DFT results

orthorhombic BiNbO4 (space group Cmc2_1, #36), +2% axial strain along [010] at fixed cross-section
functional: LAK
directional harmonic mean hole mass ⟨1/m_h*⟩⁻¹: 1.523 m_0

orthorhombic Al4CO4 (space group Cmc2_1, #36), [010]–[100] shear strain: +2.25%
functional: DFT-LDA
remark: doubtful
directional harmonic mean hole mass ⟨1/m_h*⟩⁻¹: 5.662 m_0